At the HSE06 at r2SCAN's lattice level, a B–Zn defect pair ($\mathrm{B_{Ga}}$–$\mathrm{Zn_{Ga}}$) in gallium(III) nitride (q = -1, point group C1) shows a bond length B-N (the shortest at the defect) of 1.603 Å.